Calculated properties

According to DFT-HSE06, a Cu-for-B substitution in zinc-blende BN (charge +1, spin 3/2, about Td symmetry, nucleus: B with 4 N at 1.55 to 1.57 Å, 4.44 Å from the atom with the most spin, mean of 12 alike) (remark: in a test radical the isotropic part was over 25% off the all-electron value) has a ¹¹B Fermi contact term A_iso of -0.69 MHz and a dipolar hyperfine coupling T of ¹¹B (A∥ = a_iso + 2T) of 0.28 MHz.